Calculated properties

Task: estimate the GGA-PBEsol result for neutral Mg on the Hf site in B4HfMg [Pmmm] (calculated in a cell of 24 atoms).
Answer: density of states within about 0.4 eV of the Fermi energy 0.194 states/eV per atom

Q: What does MS2 give for Ti2AlN [P63/mmc]?
A: The density of states within about 0.4 eV of the Fermi energy is 0.411 states/eV per atom.